Calculated properties

Task: estimate the ωB97X-D3(BJ) result for the homogeneous gas-phase protolytic reaction between Pt(OH)F5 and H2O producing Pt(OH)2F4 and HF.
Answer: d(Pt–O) of the new bond in the first product 1.88 Å, Mayer's bond order for the new platinum-oxygen bond in the first-listed product 1.09, Hirshfeld charge of Pt in the first product 0.92 e, length of the newly formed H–F bond in the second product 0.93 Å and second-product Mayer bond order for the newly created H–F bond 0.97